First-principles data

Q: What does PBE+D3(BJ) give for InSbNP (space group P3m1) (remark: doubtful: the gap is so narrow that the bands may be inverted)?
A: The mh* (harmonic average over directions) is 0.464 mₑ.